## SiO2/Si(001) interface, O dangling bond (backed by one Si) with F in place of the O (charge 0; 3.9 Å into the amorphous SiO2 from the interface; nearest its centre are F at 0.0 Å, Si at 1.6 Å and O at 2.6 Å) in a stack
PBEsol on HSE06 geometries results
remark: atoms' shifts narrowly missed their lab check; one small model of the interface
Si 2p ΔBE due to the defect (initial state, single atom, r = 1.6 Å from the defect centre): 0.52 eV
initial-state ΔBE(O 1s) due to the defect (avg. of 3 atoms, 2.6 Å from defect center): 0.24 eV
O 1s ΔBE due to the defect (initial state, single atom, r = 2.9 Å from the defect centre): -0.34 eV
initial-state ΔBE(O 1s) due to the defect (avg. of 2 atoms, 3.3 Å from defect center): -0.09 eV
Si 2p ΔBE due to the defect (initial state, single atom, r = 3.4 Å from the defect centre): -0.14 eV
O 1s ΔBE due to the defect (initial state, single atom, r = 3.5 Å from the defect centre): 0.11 eV

## SiO2/4H-SiC (polar faces), interstitial C (charge 0; 1.0 Å into the amorphous SiO2 from the interface at the Si face (0001) of 4H-SiC; nearest its centre are C at 0.0 Å, H at 1.1 Å and O at 1.5 Å) in a stack
PBEsol on HSE06 geometries results
remark: atoms' shifts narrowly missed their lab check; one small model of the interface; a bond of the stack has broken
Si 2p ΔBE due to the defect (initial state, single atom, r = 3.4 Å from the defect centre): 0.05 eV
O 1s ΔBE due to the defect (initial state, single atom, r = 3.5 Å from the defect centre): 0.11 eV
C 1s ΔBE due to the defect (initial state, single atom, r = 3.5 Å from the defect centre): 0.49 eV

## La-doped HfO2/SiO2 on Si(001), Si dangling bond (backed by three Si) (charge 0; spin moment 1 μB; 0.7 Å into the Si from the Si/SiO2 interface at the channel's lower face; nearest its centre are Si at 0.0 Å, Si at 2.3 Å and Si at 2.3 Å) in a stack
PBEsol on HSE06 geometries results
remark: atoms' shifts narrowly missed their lab check; one small model of the interface
Si 2p ΔBE due to the defect (initial state, single atom, r = 3.8 Å from the defect centre): -0.02 eV
Si 2p ΔBE due to the defect (initial state, single atom, r = 3.9 Å from the defect centre): 0.00 eV
initial-state ΔBE(O 1s) due to the defect (avg. of 2 atoms, 3.9 Å from defect center): 0.01 eV